Calculated properties

Compound  System  Theory  Remark  EB(Hf 4f7/2) − EB(substrate Hf 4f7/2) [eV]  ΔBE_initial(Hf 4f7/2) vs. substrate peak [eV]  Screening component of the substrate-referenced hafnium 4f7/2 binding-energy shift [eV]
pristine monoclinic HfO2(-111)  surface Hf atom (bonded to 6 O, and to Cl of the adsorbate; 1.3 Å below the adsorbate-free surface's top heavy atom; one of 3 alike) beside the adsorbed product of the step SiCl4 → SiCl3* + Cl*, coverage 0.76 per nm²  r2SCAN ΔSCF on r2SCAN+rVV10 geometries  its lab check passed, but had no case like this; the product may have lower forms; less sure for a transition metal in a compound  0.09  0.05  0.04